Calculated properties

A15 Ta₃Sn, substitutional Hf on the Ta site (HfTa), dopant: Hf, 8.33% / DFT (PBEsol) / lattice parameter a: 5.282 Å / average distance from the dopant site to its 14 nearest neighbors: 3.085 Å / change in cell volume per atom: 1.100 %